Computed values

* HfZrAs2S2 (C2), neutral H interstitial, 30-atom cell, from the pure elements: HSE06 hybrid DFT (remark: doubtful: it includes the strain energy of another functional's geometry) E$_{f}$ 0.7 eV
* RbCdIrCl$_{6}$ (P312): DFT (PBEsol) ΔH$_{f}$ -1.1 eV per atom
* GaGeSb (P-3m1), neutral Sb on the Ge site, 24-atom host supercell: r2SCAN meta-GGA N(E) within ~0.4 eV of E$_{F}$ 0.161 states/eV per atom
* Zr$_{2}$NiGeSi (C2/m): DFT (PBEsol) N(E) within ~0.4 eV of E$_{F}$ 0.544 states/eV per atom
* Ta4Pt (I4/m), Ni substituting for Pt, 1 in 5: MS1 N(E) within ~0.4 eV of E$_{F}$ 0.793 states/eV per atom
* Ra2FeTaO6 (Fm-3m), neutral O vacancy, 40-atom cell, from the pure elements: r2SCAN meta-GGA (remark: not the ground state) E$_{f}$ 4.3 eV
* Mg3Zr4 (I4/mmm): r2SCAN meta-GGA mean atomic volume 23 Å³ per atom
* ordered Cd$_{0.4}$Hg$_{0.6}$S$_{0.6}$Se$_{0.4}$ (Imm2), (010) surface plane, 8.5 Å slab: HSE06 hybrid DFT calculated min. direct gap 1.613 eV
* ordered Mg$_{2.5}$Cd$_{0.5}$La$_{4}$Ge (I4/mmm): PET-OMAD-S (machine-learned potential) transverse elastic wave velocity in the polycrystal 1.582 km/s, Debye temperature Θ$_{D}$ from the average sound velocity 173.4 K
* Nb$_{4}$ZnC$_{2}$P (P-6m2), Ga replacing Zn, site fraction 1/4: DFT (PBEsol) substitutional energy -0.8 eV
* TlCdSbBr$_{6}$ (P312), (11-20) surface plane, 10.7 Å slab: HSE06 hybrid DFT calculated min. direct gap 3.722 eV
* mullite-type Bi$_{2}$Al$_{4}$O$_{9}$, Ti replacing Bi, site fraction 1/4: r2SCAN meta-GGA total magnetic moment per cell 1 Bohr magnetons, largest local magnetic moment (spin contribution) 0.636 Bohr magnetons
* ZnV2O6 (Amm2): PBEsol+U lowest zone-center optical phonon frequency (negative if imaginary) 48.13 1/cm
* BaIrGe (P2$_{1}$3), Cs replacing Ba, site fraction 1/8: DFT-LDA (remark: doubtful: it includes the strain energy of another functional's geometry) substitutional energy 2.0 eV
* omega-Ti: WC N(E) within ~0.4 eV of E$_{F}$ 1.200 states/eV per atom
* ordered Rb$_{0.25}$K$_{0.75}$Na$_{0.5}$Li$_{0.5}$Te (Fmm2): PET-OMat-S (machine-learned potential) ΔH$_{f}$ -1.0 eV per atom
* KNCO (R3m), Si substituting for N, 1 in 16: BEEF-vdW total magnetic moment per cell 1 Bohr magnetons, largest local magnetic moment (spin contribution) 0.183 Bohr magnetons
* MgAc$_{2}$O$_{4}$ (I4/mmm): DFT (PBEsol) calculated band gap 2.4 eV
* Y3TaPt12 (P4/mmm): vdW-DF3-opt2 N(E) within ~0.4 eV of E$_{F}$ 0.470 states/eV per atom
* La$_{2}$Pd$_{4}$GeAs$_{3}$ (C222), Si replacing As (5-fold site), site fraction 1/9: rev-vdW-DF2 N(E) within ~0.4 eV of E$_{F}$ 0.429 states/eV per atom
* CrMnCoSi (F-43m), (110) surface plane, 5.9 Å slab: MACE-MPA-0 (machine-learned potential) specific surface energy 2.1 J m-2
* VSiGe (P3$_{1}$12): r2SCAN+rVV10 (remark: doubtful: it includes the strain energy of another functional's geometry) ΔH$_{f}$ -0.3 eV per atom
* orthorhombic Cu₄ScLa (Cmmm), Ni substitutional on Cu, on 1 of 16 sublattice sites: HSE06 hybrid DFT substitutional energy -0.3 eV
* ZrSi$_{2}$ (C2/c), Ni replacing Si (next to 2 Si and 6 Zr), site fraction 1/20: HISS N(E) within ~0.4 eV of E$_{F}$ 0.198 states/eV per atom
* Ag7Cu3 (P4/mmm), (101) surface, 8.4 Å film: PET-MAD-S 1.6 (machine-learned potential) specific surface energy 1.2 J m-2
* La$_{4}$GaSb (C2/c), (100) surface plane, 12.3 Å slab: HISS (remark: doubtful: it includes the strain energy of another functional's geometry) specific surface energy 1.1 J m-2
* α-RuI$_{3}$ (R-3), 2D slab, thickness 1 layer: optB88-vdW ΔH$_{f}$ -0.3 eV per atom
* ZrTa$_{5}$Al$_{2}$C$_{4}$ (P-3m1), W replacing Ta (site 3 of 3), site fraction 1/20: DFT (PBEsol) substitutional energy 1.7 eV
* RhCu$_{7}$ (Fm-3m), neutral interstitial N atom, 32-atom host supercell: HSE06 hybrid DFT N(E) within ~0.4 eV of E$_{F}$ 0.220 states/eV per atom
* FePt$_{4}$ (I4/m): LDA+SOC net magnetic moment μ 0.7 μB per atom
* MnSnS$_{4}$ (P2/m), 2D slab, thickness 1 layer: HSE06 hybrid DFT largest local magnetic moment (spin contribution) 3.559 Bohr magnetons
* NaSr2InBr6 (R3), neutral Sr vacancy (site 1 of 2), 30-atom cell, from the pure elements: HSE06 hybrid DFT E$_{f}$ 5.1 eV